DFT-HSE06 run on anatase TiO2 (I41/amd), Bi on Ti's site, in its lowest form at each charge (remark: not checked against measurements) finished: lowest principal value of the elastic dipole (positive if it expands the crystal) (charge +1, Fermi level at the valence band top) = 15.0 eV, middle principal value of the elastic dipole (positive if it expands the crystal) (charge +1, Fermi level at the valence band top) = 15.0 eV, highest principal value of the elastic dipole (positive if it expands the crystal) (charge +1, Fermi level at the valence band top) = 15.1 eV
B2GP-PLYP-D3(BJ)//ωB97X-D3(BJ) run on gas-phase negative ion formation via e⁻ + MnOCl₂ → MnOCl⁻ + Cl (remark: not checked against measurements; the double hybrid and the other functionals disagree; spin-contaminated) finished: thermochemical threshold energy at 0 K = -0.53 eV
r2SCAN+rVV10 run on clean Ge(001)-2×1, neutral C atom on Ge's site, 1.28 nm² cell finished: mean length of the C atom's bonds to the host (in the sixth atomic layer) = 2.09 Å, mean length of the C atom's bonds to the host (in the ninth atomic layer) = 2.10 Å
HSE06 ΔSCF on r2SCAN+rVV10 geometries run on OH-terminated amorphous HfO₂ (6.7 OH nm⁻²), Ga atom (bonded to 3 C, and to O of the surface) of intact adsorbed GaMe3, coverage 0.84 per nm² (remark: not checked against measurements; one small patch, and a learned potential made the glass) finished: core-level Ga 2p3/2 binding-energy shift (relative to Ga bonded to 3 C in gaseous GaMe3) = -2.67 eV